First-principles data

Within r²SCAN, rhombohedral SrBiO$_{3}$ (#148) is found to have a theoretical band gap with spin-orbit coupling of 0.00 eV. Within r²SCAN, monoclinic La$_{2}$RhAgZn (#11) is found to have a quadrupole coupling size (Zn) of 15.4 MHz and a highest NQR line (Zn) of 4.62 MHz. hexagonal Mg$_{2}$Mn$_{12}$P$_{7}$ (#174) was studied in r²SCAN, where its mean Bader basin volume (Mg) equals 5.8 Å³, its mean Bader basin volume (Mn) equals 11.3 Å³ and its mean Bader basin volume (P) equals 18.9 Å³. Pr4Si3S12 (R3c) was studied in r²SCAN (remark: 4f levels left out), where its gap slope with pressure equals 2.3 meV/GPa, its theoretical gap slope with log volume equals -0.13 eV, its theoretical least direct gap slope with log volume equals -0.13 eV and its hydrostatic bulk modulus equals 58.6 GPa. tetragonal MgIr$_{4}$Zn$_{2}$Ge (#123) was studied in r²SCAN, where its volume equals 13.8 Å³/atom. Within r2SCAN shifted to the HSE06 gap+SOC, trigonal IrSF (#156) is found to have a theoretical onset above band gap of 0.68 eV, an onset of direct absorption at 10 per μm of 2.83 eV, a direct absorption at 589 nm of 0.00 per μm and an efficiency of an ideal solar cell 0.5 μm thick by direct absorption of 6.7 %. monoclinic Sc$_{4}$Nb$_{2}$Ge$_{3}$C$_{3}$ (#15) was studied in r²SCAN, where its states at the Fermi level equals 0.37 per eV per atom. AgTaO(SeO3)2 (Cmcm) was studied in r2SCAN+rVV10, where its electron effective mass equals 1.40 m_e. rhombohedral CuSbAsTe (#166) was studied in r2SCAN+rVV10, where its states at the Fermi level equals 0.36 per eV per atom. orthorhombic Cs$_{2}$Sr(N$_{3}$)$_{4}$ (#63) was studied in r²SCAN, where its energy above hull equals 30 meV/atom, its cohesive energy equals 4.25 eV/atom and its density equals 3.18 g/cm³. Within r²SCAN, monoclinic RbRhF$_{4}$ (#15) is found to have an electrons per atom (filled shells, Rb 4p) of 6.0, a band centre from the valence band top (filled shells, Rb 4p) of -9.16 eV, an electrons per atom (filled shells, Rh 4d) of 7.0, a band centre from the valence band top (filled shells, Rh 4d) of -2.04 eV, an electrons per atom (filled shells, F 2p) of 5.6 and a band centre from the valence band top (filled shells, F 2p) of -4.32 eV. Within r²SCAN, Ni12In3Sb (P4/mmm) is found to have a theoretical band gap with spin-orbit coupling of 0.00 eV.